Calculated properties

crystal & symmetry & case & theory & true tensile stress (at 1% tensile strain) [GPa] & true tensile stress (at 2.5% tensile strain) [GPa] & true tensile stress (at 5% tensile strain) [GPa] & true tensile stress (at 7.5% tensile strain) [GPa] & true tensile stress (at 10% tensile strain) [GPa] & true tensile stress (at 12.5% tensile strain) [GPa] \\
\hline
Mo & Im3̄m & periodically ordered alloy containing 1 W_Mo per 16 Mo lattice sites, Mo₁₅W (Pm-3m), neutral cell, [100] uniaxial tension with lateral and shear stresses relaxed & r²SCAN & 4.21 & 9.96 & 18.2 & 24.7 & 29.4 & 31.5 \\